Simulation summary

HSE run on InAl2B2As5 (Cm, no. 8), (010) surface, 5.6 Å film finished: ionisation energy = 5.5 eV
mBEEF run on Cd2HgS2Se (Imm2, no. 44), (010) surface, 4.2 Å film finished: ionisation energy = 5.9 eV
r²SCAN+D4 run on Li2ZnSiS4 (I-4), (100) surface, 11.1 Å film finished: ionisation energy = 6.6 eV
SCAN+rVV10 run on SrLaAsS (R3m, no. 160), (11-20) surface, 8.6 Å film finished: ionisation energy = 3.9 eV
HSE run on Rb2LiRhBr6 (P-3m1, no. 164), (10-10) surface, 6.3 Å film finished: ionisation energy = 6.3 eV
r²SCAN+D3(BJ) run on Cs2IrFCl5 (I4mm), (100) surface, 14.2 Å film finished: ionisation energy = 6.2 eV
r²SCAN+D3(BJ) run on α-HGaO2, (010) surface, 4.5 Å film finished: ionisation energy = 8.7 eV
r²SCAN run on LiGaO2 (I-42d), (110) surface, 4.7 Å film finished: ionisation energy = 6.1 eV
GGA-PBEsol run on magnesium telluride (P4_2/mnm, no. 136), (100) surface, 11.6 Å film finished: ionisation energy = 6.1 eV
r²SCAN run on scheelite-type calcium molybdate, (101) surface, 4.7 Å film finished: ionisation energy = 7.5 eV
r²SCAN run on BaCaO2 (Pnma), (010) surface, 7.3 Å film finished: ionisation energy = 2.9 eV
HSE run on Cr2InCl6 (P-31m, no. 162), (11-20) surface, 12.4 Å film finished: ionisation energy = 6.9 eV